First-principles data

| Compound | Space group | Functional | Remark | E_f [eV per atom] |
|---|---|---|---|---|
| orthorhombic Ga1 In1 O4 Pb1 | Imma, #74 | DFT (LDA) | doubtful: it includes the strain energy of another functional's geometry | -1.76 |